Computed values

the gas-phase reaction Ga(nPr)Cl2 → GaHCl2 + propene | r²SCAN-D4//PBE0-D3(BJ) (remark: not checked against measurements) | ΔH_rxn at 298 K 120.3 kJ/mol
gas-phase reaction GeH3Ph → GeH2 + C6H6 | PBE0-D3(BJ) (remark: not checked against measurements) | ΔH_rxn at 298 K 141.8 kJ/mol | entropy of reaction at 298 K and 1 bar 127 J/(mol K)